Calculations on K3NdAs2S8 (space group No. 15) with r²SCAN+rVV10 yield a bulk modulus of 19 GPa. Calculations on Ca3NiMnO6 (space group R-3c) with r²SCAN+U shifted to the HSE06 gap yield a refractive index at long wavelengths of 2.07, an electronic permittivity of 4.29, a refractive index at 589 nm of 2.14, a birefringence at long wavelengths of 0.080, a birefringence at 589 nm of 0.093 and a Abbe number of 23.